Compound  Symmetry  Method  Remark  Formation energy [eV/atom]
monoclinic AsMgNi₅P  C2/c  PET-OMat-S (machine-learned potential)  -  -0.37
trigonal C₂N₅Nb₄Ta₃  P3m1  mBEEF  doubtful: it includes the strain energy of another functional's geometry  -0.92
orthorhombic InTi₃  Pmmn  optB86b-vdW  doubtful: it includes the strain energy of another functional's geometry  -0.15
monoclinic vanadium tetraphosphide  C2/c  HSE06  doubtful: it includes the strain energy of another functional's geometry  -0.41
trigonal Fe₅Sn  P3̄m1  PET-OMat-S (machine-learned potential)  -  0.05
trigonal Co₃Cu  P3m1  SCAN+rVV10  doubtful: it includes the strain energy of another functional's geometry  0.03
VMo4Si10  I4/mmm  SevenNet-0 (machine-learned potential)  -  -0.54
trigonal Co₂Cu₃Ni  P3m1  HSE06  doubtful: it includes the strain energy of another functional's geometry  0.06
orthorhombic Ge₃Sc  Cmcm  HSE06  doubtful: it includes the strain energy of another functional's geometry  -0.40
hexagonal AgLaMg  P6̄2m  PBEsol  -  -0.26
orthorhombic ordered Cs₂N₃Br₀.₅Cl₀.₅  Cmmm  PET-MAD-S 1.6 (machine-learned potential)  -  -0.90
monoclinic AlNi₂Pt₆  C2/m  r2SCAN  -  -0.37
monoclinic CoFeMn₄  P2₁/m  PBEsol  doubtful  -0.01
orthorhombic ordered Hf₀.₇₅Zr₁.₂₅Au₂In  Amm2  r2SCAN+rVV10  -  -0.59
tetragonal AgAsLiMnTe₄  I4̄  TM  doubtful: it includes the strain energy of another functional's geometry  -0.11
monoclinic Mo₃Si₄Ti₂  P2₁/c  LDA  doubtful: it includes the strain energy of another functional's geometry  -0.61